Computed values

Within HSE06 with charge correction, and PBE+U band edges corrected to HSE06, the Hg–O center in Ga30In6N36 is found to have a PL emission energy of 2.00 eV.
Within VASP (LDA), −2.5%-strained InSb with one Cd atom knocked off its site is found to have a return barrier E_b of 0.287 eV and an Ω_rel (pair) of -29.5 Å³.
Experimentally, H2O (ice, P63/mmc) has an optical gap of 7.4 eV (ultraviolet absorption edge). H2O [Pn-3m] was studied in HSE06, where its calculated lowest direct bandgap equals 8.10 eV.
doped Al2GaInP4 (3e16 cm⁻³, 1.4 µm thick) was studied in PBEsol, where its formation enthalpy from the binaries equals 14.7 meV atom⁻¹.
InPt2Zr2 [P4/mbm, #127] was studied in r2SCAN, where its cell volume per atom equals 19.5 A^3/atom.
Pd3Te2 [R32, #155] was studied in r2SCAN, where its cell volume per atom equals 21.5 A^3/atom.
PaOI2 [R3m, #160] was studied in r²SCAN+rVV10, where its cell volume per atom equals 27.1 A^3/atom.
Li on Zn's site in TlZnCl3 [Pnma] was studied in r²SCAN+rVV10, against HSE06's band edges, where its dopant acceptor level above the valence band maximum equals 0.99 eV and its distance of the deepest charge transition level from the closer band edge equals 0.99 eV.
Within r²SCAN+D4, Hf2N2ICl(001) [Pmmn, #59] is found to have an ionization energy of 5.86 eV.
When BaS (Fm-3m) is measured, the band gap is 3.81 eV (NaCl structure, 2 K, indirect, X-Gamma). rock-salt BaS [Fm-3m, #225] was studied in HSE06, where its calculated bandgap equals 3.14 eV.
Si: the Si(001) surface with 1 C, 2 O and 3 H added, structure cddf4f was studied in our DFT code (PBEsol), where its E − E_start equals -0.34 eV.
The (11-20) surface of La2ScAlO6 [R-3] (against: InP) was studied in r2SCAN, where its E_vac − E_VBM (semilocal DFT) equals 6.40 eV and its CBM depth below vacuum (semi-local functional) equals 1.51 eV.
Within r2SCAN, AlZrPt2 [P63/mmc, #194] is found to have a cell volume per atom of 17.2 A^3/atom.
MoS2 grown at 1100 °C (anion share 0.7) with Nb at a doping level of 10^20.7 cm⁻³ was studied in HSE06 defect energies with mass action, where its log10 of the hole concentration in cm⁻³ equals 20.70, its log₁₀ solid solubility (cm⁻³) equals 20.58 and its dopant chemical potential relative to saturation equals 0.0890 eV.
Se replacing Br (SeBr) in HfNa2Br6 [R-3, #148] was studied in r²SCAN+rVV10, where its emission FWHM at room temperature equals 0.53 eV and its HR factor of the defect equals 49.8.
SiO2 in the CHA framework with CF2 at 0 bridging sites was studied in our DFT code (PBE-D3), where its bulk modulus K equals 55.6 GPa, its DC dielectric constant equals 2.90 and its H2O binding strength equals 27.0 kJ mol⁻¹.
MoNa3O4I [P4/nmm, #129] was studied in r²SCAN+U, where its cell volume per atom equals 18.5 A^3/atom.
NiTbSi2(131) [Cmcm, #63] was studied in RPBE, where its activation barrier E_a for dissociating gaseous N2 on the surface, calculated with the RPBE functional equals 1.67 eV, its RPBE E_ads(N2, molecular) equals -0.40 eV and its RPBE energy of N2 fragments coadsorbed on neighboring sites equals -1.13 eV.
Within r2SCAN, LiZnVO4 [Pna21] is found to have a net magnetization of 0.00 μ_B/atom.
Pt3Au/Ru(0001) at +1.5% strain, 120 °C was studied in RPBE, where its lowest energy of exchange with the subsurface layer equals 1.09 eV.
W2CS2 [P63/mmc] was studied in r2SCAN, where its formation enthalpy equals -0.56 eV atom⁻¹.
As measured, GaAs (F-43m) has a surface energy of 0.87 J/m² ((110) face, fracture energy, fracture experiments). Within r²SCAN+rVV10, GaAs(100) is found to have a surface energy per unit area of 1.11 J/m^2.
PdLa(100) [Fm-3m, #225] was studied in PBE, where its WF equals 3.18 eV.
Within r²SCAN+rVV10, GaMg2CuSe4 [I-42m, #121] is found to have a net magnetization of 0.00 μ_B/atom.
The (001) surface of PbGeS2 [P21] was studied in DD-RSH-CAM, with the vacuum from r²SCAN+rVV10, where its depth of the valence band maximum below the vacuum level from DD-RSH-CAM equals 4.50 eV and its electron affinity (EA) from the DD-RSH-CAM hybrid functional equals 3.07 eV.
K2NiF4-type SnBa2O4 was studied in HSE06, where its calculated bandgap equals 4.37 eV.
Within our DFT code (PBEsol), Al2O3: α-Al2O3 with 1 O and 1 H added, in charge state −1, structure 98107f is found to have an E − E_start of -0.23 eV.
BAs grown at 900 °C (anion share 1) with Be at a doping level of 10^18.5 cm⁻³ was studied in our DFT code (r²SCAN) (remark: an upper limit), where its log₁₀ of the charge carried by compensating defects in e per cm³ equals 12.
Within VASP (PBE, half hole), Cl–Si–O–Si(NH)–F dimers at −1% strain is found to have an O 1s chemical shift of -0.75 eV and a 2p core-level shift (CLS) of the left silicon atom of 1.77 eV.
SnGa3Zr2(001) [Pmma, #51] was studied in r2SCAN, where its surface energy per unit area equals 0.74 J/m^2.
Within PBE, B2 CuY(110) is found to have a surface energy per unit area of 1.06 J/m^2.
Within r2SCAN, Al4GaMo [C2221, #20] is found to have a density of 5.00 g/cc, a ΔE vs. competing phases of 20 meV atom⁻¹, an energy of cohesion of 4.04 eV atom⁻¹ and a density of states at the Fermi level of 0.17 per eV per atom.